Formula, Symmetry, System, Theory, Nearest-neighbor Se-W distance (charge state 0) [angstrom], "off-center distance of the Se dopant, charge state 0 [angstrom]"
monoclinic WO3, #14, "selenium atom occupying an oxygen lattice site, site 4e (2 × W, mean bond length 1.97 Å)", DFT-r2SCAN, 2.30, 0.82